First-principles data

Crystal  Symmetry  Functional  ΘD (elastic) [K]
Mg₂SnGe₂O₈  No. 12  MACE-MPA-0+D3(BJ) (machine-learned potential)  470.4
ordered Sc₀.₅Al₀.₅N  No. 115  LDA  611.2
Ta4GaTe2Se2S4  Imm2  PET-MAD-S 1.6 (machine-learned potential)  181.3
Sb₂ScAlO₆  No. 160  SevenNet-l3i5+D3(BJ) (machine-learned potential)  387.6
Nb₆CP₂  No. 12  PBEsol  507.9
TaPd2Au  Fmmm  HSE12s  293.2
HfZrNb2Sn2  Fmm2  r²SCAN  270.3
Sc₂InSe  No. 166  PBEsol  317.9
Ti₄Au₄Al₃Tl  No. 215  r²SCAN  304.9
La₄RhIn  No. 15  PBEsol  149.4
NbRu₃Ni₂Al₄  No. 38  PBEsol  496.2
ordered Mg₀.₄Cd₀.₆S₀.₂Te₀.₈  No. 160  PBEsol  176.9